DFT results

r²SCAN predicts that MgZrN2 (Pnma) (remark: without LO-TO splitting) has an ω_max(Γ) of 735 cm⁻¹. SevenNet-0 (machine-learned potential) predicts that Ba2ScAsO6 (Fm-3m) has a ΔEf of -2.59 eV per atom.